Relaxed structures from a DFT study of the etch step SF6(g) → F (on 1 Hf) + SF5 (on 1 Hf and 1 O) (SF6 breaking its S-F bond) on bare amorphous HfO2

They can include metastable forms and reference structures, such as a clean host or a free molecule. Learned potentials proposed many of the starting structures, and made any amorphous part.

A slab (F6H6Hf28O59S), relaxed in r2SCAN+rVV10 with the first 49 atoms held:
100
Lattice="11.0452 0 0 -0.3012 10.8186 0 0 0 27.5" pbc="T T F"
H 3.936 6.808 6
O 4.147 7.473 6.655
H 0.503 1.544 7.021
H 2.618 3.776 7.005
O 1.034 0.885 7.479
O 1.971 3.436 7.627
H 6.892 8.544 7.691
O 1.544 9.102 7.869
O 9.528 8.735 8.066
Hf 3.057 7.979 8.209
H 4.377 10.627 8.22
O 2.018 6.307 8.3
O 4.565 9.685 8.312
O 6.901 8.257 8.61
Hf -0.088 9.996 8.559
O 10.165 4.413 8.75
Hf 2.333 1.742 8.914
O 4.261 1.958 8.916
Hf 1.026 4.792 8.981
H 6.879 6.044 8.958
O 9.872 0.572 9.287
O 6.962 5.309 9.578
O 7.571 2.533 9.751
Hf 8.725 8.243 9.782
O 1.72 0.124 9.932
Hf 5.617 9.168 10.042
O 1.548 3.061 10.13
Hf 8.717 4.309 10.109
O 3.958 7.954 10.117
Hf 5.618 2.347 10.356
O 9.403 6.454 10.389
O 10.53 9.066 10.431
O 5.564 0.263 10.567
Hf 8.797 1.012 10.78
O 7.66 9.826 10.836
O 0.983 5.385 10.872
O 5.046 4.194 10.951
O 6.887 7.56 10.973
O 9.74 2.813 11.215
Hf 6.206 5.764 11.69
O 1.466 8.172 11.661
Hf 0.733 10.249 11.7
Hf -0.152 6.857 11.828
Hf 0.517 3.438 11.92
O 7.726 4.499 11.956
O 4.279 2.079 12.061
O 6.846 1.814 12.203
Hf 3.387 7.977 12.179
O 5.192 9.052 12.168
O 9.95 0.174 12.291
O 4.139 6.125 12.339
O 0.989 1.494 12.368
O 2.83 10.192 12.498
Hf 5.112 0.281 12.63
O 10.291 5.049 12.59
Hf 3.98 3.954 12.736
Hf 7.381 8.724 12.75
O 9.421 8.082 12.853
O 2.007 4.166 13.192
O 6.749 6.899 13.415
O 5.723 4.436 13.643
O 6.663 10.438 13.582
Hf 7.407 3.091 13.652
O 0.483 9.902 13.777
O 0.49 6.817 13.891
Hf 10.747 1.03 14.022
O -0.077 3.122 14.178
O 3.055 8.137 14.262
O 8.752 1.657 14.405
O 4.448 0.315 14.509
O 3.76 2.968 14.588
Hf 10.314 5.112 14.571
O 8.344 4.69 14.704
Hf 10.238 8.567 14.808
O 7.925 8.668 14.944
Hf 2.345 10.196 14.896
O 1.547 1.26 15.078
Hf 1.884 3.312 15.075
O 6.272 2.468 15.189
Hf 7.537 6.525 15.203
Hf 1.964 6.802 15.287
Hf 7.643 10.778 15.273
O 9.68 10.445 15.455
O 3.355 5.311 15.596
O 9.547 6.767 15.613
Hf 5.051 4.187 15.809
O 0.847 4.988 15.812
O 0.99 8.44 15.94
Hf 4.938 1.082 16.331
O 6.243 5.727 16.363
O 6.643 0.132 16.7
O 3.096 10.654 16.666
F 10.526 2.417 17.078
O 4.562 2.86 17.176
F 1.657 2.788 17.516
F 0.722 0.806 17.968
S 0.383 2.266 18.379
F 0.067 3.758 18.743
F 10.189 1.783 19.198
F 1.312 2.152 19.626

A slab (F6H6Hf28O59S), relaxed in r2SCAN+rVV10 with the first 49 atoms held:
100
Lattice="11.0452 0 0 -0.3012 10.8186 0 0 0 27.5" pbc="T T F"
H 3.936 6.808 6
O 4.147 7.473 6.655
H 0.503 1.544 7.021
H 2.618 3.776 7.005
O 1.034 0.885 7.479
O 1.971 3.436 7.627
H 6.892 8.544 7.691
O 1.544 9.102 7.869
O 9.528 8.735 8.066
Hf 3.057 7.979 8.209
H 4.377 10.627 8.22
O 2.018 6.307 8.3
O 4.565 9.685 8.312
O 6.901 8.257 8.61
Hf -0.088 9.996 8.559
O 10.165 4.413 8.75
Hf 2.333 1.742 8.914
O 4.261 1.958 8.916
Hf 1.026 4.792 8.981
H 6.879 6.044 8.958
O 9.872 0.572 9.287
O 6.962 5.309 9.578
O 7.571 2.533 9.751
Hf 8.725 8.243 9.782
O 1.72 0.124 9.932
Hf 5.617 9.168 10.042
O 1.548 3.061 10.13
Hf 8.717 4.309 10.109
O 3.958 7.954 10.117
Hf 5.618 2.347 10.356
O 9.403 6.454 10.389
O 10.53 9.066 10.431
O 5.564 0.263 10.567
Hf 8.797 1.012 10.78
O 7.66 9.826 10.836
O 0.983 5.385 10.872
O 5.046 4.194 10.951
O 6.887 7.56 10.973
O 9.74 2.813 11.215
Hf 6.206 5.764 11.69
O 1.466 8.172 11.661
Hf 0.733 10.249 11.7
Hf -0.152 6.857 11.828
Hf 0.517 3.438 11.92
O 7.726 4.499 11.956
O 4.279 2.079 12.061
O 6.846 1.814 12.203
Hf 3.387 7.977 12.179
O 5.192 9.052 12.168
O 9.95 0.174 12.29
O 4.139 6.125 12.339
O 0.989 1.494 12.368
O 2.831 10.192 12.498
Hf 5.112 0.281 12.63
O 10.291 5.049 12.59
Hf 3.98 3.954 12.736
Hf 7.381 8.723 12.75
O 9.421 8.081 12.854
O 2.007 4.165 13.192
O 6.749 6.899 13.415
O 5.723 4.437 13.644
O 6.663 10.438 13.583
Hf 7.407 3.091 13.652
O 0.483 9.902 13.777
O 0.49 6.817 13.891
Hf 10.746 1.029 14.022
O -0.078 3.121 14.177
O 3.055 8.139 14.261
O 8.751 1.656 14.405
O 4.448 0.318 14.508
O 3.759 2.97 14.589
Hf 10.315 5.112 14.571
O 8.345 4.689 14.703
Hf 10.239 8.567 14.808
O 7.926 8.667 14.945
Hf 2.346 10.195 14.896
O 1.546 1.259 15.078
Hf 1.882 3.308 15.075
O 6.272 2.468 15.189
Hf 7.539 6.525 15.203
Hf 1.966 6.802 15.287
Hf 7.643 10.777 15.273
O 9.68 10.444 15.455
O 3.361 5.32 15.598
O 9.549 6.766 15.614
Hf 5.051 4.189 15.81
O 0.849 4.987 15.811
O 0.991 8.439 15.94
Hf 4.938 1.084 16.33
O 6.247 5.726 16.365
O 6.643 0.134 16.7
O 3.096 10.654 16.665
F 10.52 2.419 17.083
O 4.561 2.862 17.175
F 1.655 2.779 17.513
F 0.713 0.798 17.957
S 0.382 2.256 18.378
F 0.074 3.747 18.753
F 10.19 1.774 19.2
F 1.316 2.131 19.62

A slab (F6H6Hf28O59S), relaxed in r2SCAN+rVV10 with the first 49 atoms held:
100
Lattice="11.0452 0 0 -0.3012 10.8186 0 0 0 27.5" pbc="T T F"
H 3.936 6.808 6
O 4.147 7.473 6.655
H 0.503 1.544 7.021
H 2.618 3.776 7.005
O 1.034 0.885 7.479
O 1.971 3.436 7.627
H 6.892 8.544 7.691
O 1.544 9.102 7.869
O 9.528 8.735 8.066
Hf 3.057 7.979 8.209
H 4.377 10.627 8.22
O 2.018 6.307 8.3
O 4.565 9.685 8.312
O 6.901 8.257 8.61
Hf -0.088 9.996 8.559
O 10.165 4.413 8.75
Hf 2.333 1.742 8.914
O 4.261 1.958 8.916
Hf 1.026 4.792 8.981
H 6.879 6.044 8.958
O 9.872 0.572 9.287
O 6.962 5.309 9.578
O 7.571 2.533 9.751
Hf 8.725 8.243 9.782
O 1.72 0.124 9.932
Hf 5.617 9.168 10.042
O 1.548 3.061 10.13
Hf 8.717 4.309 10.109
O 3.958 7.954 10.117
Hf 5.618 2.347 10.356
O 9.403 6.454 10.389
O 10.53 9.066 10.431
O 5.564 0.263 10.567
Hf 8.797 1.012 10.78
O 7.66 9.826 10.836
O 0.983 5.385 10.872
O 5.046 4.194 10.951
O 6.887 7.56 10.973
O 9.74 2.813 11.215
Hf 6.206 5.764 11.69
O 1.466 8.172 11.661
Hf 0.733 10.249 11.7
Hf -0.152 6.857 11.828
Hf 0.517 3.438 11.92
O 7.726 4.499 11.956
O 4.279 2.079 12.061
O 6.846 1.814 12.203
Hf 3.387 7.977 12.179
O 5.192 9.052 12.168
O 9.949 0.182 12.29
O 4.149 6.129 12.332
O 0.994 1.497 12.378
O 2.828 10.187 12.491
Hf 5.102 0.28 12.63
O 10.298 5.055 12.6
Hf 3.987 3.958 12.73
Hf 7.38 8.726 12.751
O 9.426 8.083 12.855
O 2.013 4.158 13.17
O 6.755 6.898 13.414
Hf 7.416 3.095 13.646
O 5.733 4.437 13.635
O 6.66 10.441 13.581
O 0.478 9.922 13.773
O 0.505 6.812 13.919
Hf 10.746 1.038 14.029
O -0.076 3.128 14.174
O 3.046 8.128 14.266
O 8.749 1.659 14.408
O 4.44 0.292 14.51
O 3.778 2.935 14.556
Hf 10.328 5.12 14.584
O 8.353 4.697 14.703
Hf 10.24 8.576 14.807
O 7.917 8.668 14.945
Hf 2.322 10.184 14.912
Hf 1.905 3.324 15.037
O 1.536 1.279 15.121
O 6.28 2.482 15.198
Hf 7.541 6.528 15.201
Hf 1.978 6.812 15.337
Hf 7.632 10.78 15.274
O 9.669 10.448 15.45
O 3.352 5.277 15.48
O 9.553 6.775 15.625
Hf 5.055 4.181 15.779
O 0.86 4.955 15.833
O 0.99 8.502 15.917
Hf 4.911 1.088 16.316
O 6.227 5.736 16.35
O 6.618 0.138 16.692
O 3.091 10.651 16.676
O 4.493 2.875 17.143
F 3.715 7.728 17.132
F 1.997 6.538 17.892
F 4.075 6.006 18.498
S 3.228 7.318 18.602
F 2.354 8.599 18.668
F 4.437 8.071 19.228
F 2.7 6.866 20.001

A slab (F6H6Hf28O59S), relaxed in r2SCAN+rVV10 with the first 49 atoms held:
100
Lattice="11.0452 0 0 -0.3012 10.8186 0 0 0 27.5" pbc="T T F"
H 3.936 6.808 6
O 4.147 7.473 6.655
H 0.503 1.544 7.021
H 2.618 3.776 7.005
O 1.034 0.885 7.479
O 1.971 3.436 7.627
H 6.892 8.544 7.691
O 1.544 9.102 7.869
O 9.528 8.735 8.066
Hf 3.057 7.979 8.209
H 4.377 10.627 8.22
O 2.018 6.307 8.3
O 4.565 9.685 8.312
O 6.901 8.257 8.61
Hf -0.088 9.996 8.559
O 10.165 4.413 8.75
Hf 2.333 1.742 8.914
O 4.261 1.958 8.916
Hf 1.026 4.792 8.981
H 6.879 6.044 8.958
O 9.872 0.572 9.287
O 6.962 5.309 9.578
O 7.571 2.533 9.751
Hf 8.725 8.243 9.782
O 1.72 0.124 9.932
Hf 5.617 9.168 10.042
O 1.548 3.061 10.13
Hf 8.717 4.309 10.109
O 3.958 7.954 10.117
Hf 5.618 2.347 10.356
O 9.403 6.454 10.389
O 10.53 9.066 10.431
O 5.564 0.263 10.567
Hf 8.797 1.012 10.78
O 7.66 9.826 10.836
O 0.983 5.385 10.872
O 5.046 4.194 10.951
O 6.887 7.56 10.973
O 9.74 2.813 11.215
Hf 6.206 5.764 11.69
O 1.466 8.172 11.661
Hf 0.733 10.249 11.7
Hf -0.152 6.857 11.828
Hf 0.517 3.438 11.92
O 7.726 4.499 11.956
O 4.279 2.079 12.061
O 6.846 1.814 12.203
Hf 3.387 7.977 12.179
O 5.192 9.052 12.168
O 9.914 0.152 12.294
O 4.132 6.114 12.341
O 0.951 1.48 12.352
O 2.832 10.21 12.498
Hf 5.12 0.27 12.616
O 10.31 5.039 12.595
Hf 7.393 8.718 12.735
Hf 3.956 3.938 12.755
O 9.415 8.062 12.85
O 2.023 4.091 13.186
O 6.763 6.898 13.414
O 6.667 10.423 13.576
Hf 7.421 3.091 13.676
O 5.714 4.474 13.675
O 0.474 9.869 13.736
O 0.513 6.84 13.871
Hf 10.718 1.013 14.001
O 10.933 3.092 14.249
O 3.071 8.18 14.228
O 8.713 1.635 14.403
O 4.466 0.359 14.493
Hf 10.388 5.108 14.569
O 8.39 4.701 14.67
O 3.769 3.035 14.799
Hf 10.276 8.572 14.794
O 7.959 8.662 14.935
Hf 2.34 10.171 14.869
O 1.517 1.144 15.009
Hf 1.829 3.153 15.234
Hf 7.639 6.554 15.177
O 6.284 2.569 15.26
Hf 2.006 6.831 15.29
Hf 7.647 10.745 15.259
O 9.688 10.44 15.439
O 3.602 5.642 15.616
O 9.622 6.767 15.62
Hf 5.129 4.414 15.718
O 0.975 5.038 15.734
O 1.046 8.501 15.907
Hf 4.915 1.102 16.287
O 6.382 5.79 16.395
O 6.556 0.093 16.597
O 3.117 10.694 16.634
F 2.036 2.92 17.126
O 4.764 3.076 17.389
F 6.71 3.025 18.567
F 5.181 1.356 18.773
S 5.149 3 18.912
F 5.15 4.567 19.087
F 3.65 2.915 19.365
F 5.566 2.82 20.426
